Simulation summary

a tetragonal BaIn2Te4(1 0 1) slab (P4/nbm) (13.6 Å thick layer) was studied in PBEsol, where its ionisation energy equals 5.22 eV. A two-dimensional crystal of RhGaSe3 was studied in vdW-DF2, where its ionisation energy equals 5.62 eV. Within MS-B86bl, the (11-20) surface of BaCu2Se2 (P-3m1) (10.4 Å film) is found to have an ionisation energy of 3.18 eV. a hexagonal AgAuAl2O4(11-20) slab (P-6m2) (4.3 Å thick layer) was studied in vdW-DF-C09, where its ionisation energy equals 4.83 eV. Within HSE06, the (010) surface of In3BAs2Sb2 (Cm) (8.4 Å film) is found to have an ionisation energy of 5.07 eV. a monoclinic Sc2Te3(0 1 0) slab (C2/m) (6.1 Å thick layer) was studied in r2SCAN, where its ionisation energy equals 5.07 eV. a monoclinic Ba2AlSiP(0 1 0) slab (P21/m) (4.3 Å thick layer) was studied in PBEsol, where its ionisation energy equals 2.21 eV. a monoclinic ordered CuIn0.5Al0.5SSe(1 0 0) slab (C2) (11.0 Å thick layer) was studied in LDA, where its ionisation energy equals 4.87 eV. a tetragonal Li2BaGeO4(1 0 0) slab (I-42m) (8.1 Å thick layer) was studied in HSE06, where its ionisation energy equals 6.92 eV. an orthorhombic LiCaAs(0 0 1) slab (Pnma) (15.7 Å thick layer) was studied in PBEsol, where its ionisation energy equals 2.63 eV. Within r2SCAN, an orthorhombic ordered Mg0.5Zn0.5Se(0 1 0) slab (Pmc21) (14.2 Å thick layer) is found to have an ionisation energy of 6.11 eV. Within PBEsol, a double perovskite LiLa2ReO6(0 1 0) slab (11.3 Å thick layer) is found to have an ionisation energy of 3.91 eV. Within r2SCAN, a tetragonal ordered Mg0.4Cd0.2Zn0.4S(1 0 0) slab (I-4m2) (5.9 Å thick layer) is found to have an ionisation energy of 6.15 eV. Within HISS, an orthorhombic SrTeO4(0 0 1) slab (Pbcn) (7.6 Å thick layer) is found to have an ionisation energy of 8.41 eV. a monoclinic MgBe2Se3(0 1 0) slab (Cc) (11.5 Å thick layer) was studied in r2SCAN, where its ionisation energy equals 6.06 eV. Within vdW-DF-cx, a monoclinic ordered AlP0.4As0.6(1 0 0) slab (C2) (17.7 Å thick layer) is found to have an ionisation energy of 5.09 eV.